[DFT-LDA] tetragonal MgCdTe2 in #115: theoretical band gap = 1.45 eV
[M05] cubic cerium dioxide, uniaxial strain ε = +0.75% along [001]: theoretical band gap = 4.41 eV; vs experiment: unstrained CeO2 (Fm-3m): band gap 3.2 eV (bulk)